Simulation summary

Within transition-state theory on r2SCAN+rVV10, the reaction Si-O-H* + ZrCl4 → Si-O-ZrCl3* + HCl (next cycle's ligand exchange; following O-H* + SiCl4 → O-SiCl3* + HCl and then O-SiCl3* + H2O → O-SiCl2(OH)* + HCl and then O-SiCl2(OH)* + H2O → O-SiCl(OH)2* + HCl and then O-SiCl(OH)2* + H2O → O-Si(OH)3* + HCl; the grafted Si is bonded to one O of the surface) on SiO2(101) (α-cristobalite, 4.9 single silanols/nm²) (1.63 nm² cell) (remark: this method missed its lab check on barriers) is found to have a base-10 log of the elementary-step rate constant, in s⁻¹, from the adsorbed initial state at 100 °C of 2.9, a base-10 log of the elementary-step rate constant, in s⁻¹, from the adsorbed initial state at 200 °C of 5.0, a base-10 log of the elementary-step rate constant, in s⁻¹, from the adsorbed initial state at 300 °C of 6.4 and a base-10 log of the elementary-step rate constant, in s⁻¹, from the adsorbed initial state at 400 °C of 7.4. Within transition-state theory on HSE06-D3(BJ)//r2SCAN+rVV10, the etch step (*N)SiF3 + HCl(g) + NH3(g) → *NH + NH3(g) + SiClF3(g) (HCl breaking the last Si-N back bond, with NH3 as the proton's relay; once the site has reacted with 2 HF) on (0001) surface of β-Si3N4 terminated by NH2 (6.0 nm⁻²) and NH (6.0 nm⁻²) (1.50 nm² cell) (remark: r2SCAN+rVV10 missed its lab check on barriers; a higher saddle may lie on the way; a proton is already shared or passed in the adsorbed state; the products lie above the transition state) is found to have a log base 10 of the per-second reaction rate constant of the adsorbed species at 25 °C of -11.1, a log base 10 of the per-second reaction rate constant of the adsorbed species at 250 °C of -1.0 and a log base 10 of the per-second reaction rate constant of the adsorbed species at 600 °C of 4.3. Within transition-state theory on HSE06-D3(BJ)//r2SCAN+rVV10, the reaction Si-H* + Ta(NtBu)(NEt2)3 → Si-Ta(NtBu)(NEt2)2* + HNEt2 (ligand exchange on a hydrogen-ended surface) on H-terminated Si(100)-(2×1) with one H per dimer atom (1.18 nm² cell) (remark: not checked against measurements; crowded by its periodic images; the products lie above the transition state) is found to have a base-10 log of the elementary-step rate constant, in s⁻¹, from the adsorbed initial state at 100 °C of 3.2, a base-10 log of the elementary-step rate constant, in s⁻¹, from the adsorbed initial state at 200 °C of 5.3, a base-10 log of the elementary-step rate constant, in s⁻¹, from the adsorbed initial state at 300 °C of 6.6 and a base-10 log of the elementary-step rate constant, in s⁻¹, from the adsorbed initial state at 400 °C of 7.6. The reaction GeCl3* + H* → GeCl2* + HCl(g) (elimination from an adsorbed fragment; the group's Cl leaves with the other site's H) at two bonded surface atoms (Ge-GeCl3 and Ge-H) on hydrogen-passivated germanium (110) surface outside the reaction site (1.36 nm² cell) was studied in transition-state theory on r2SCAN+rVV10 (remark: not checked against measurements; the products lie above the transition state), where its log k (base 10, s⁻¹), 300 °C equals -3.0, its log k (base 10, s⁻¹), 400 °C equals -0.5 and its log k (base 10, s⁻¹), 500 °C equals 1.3.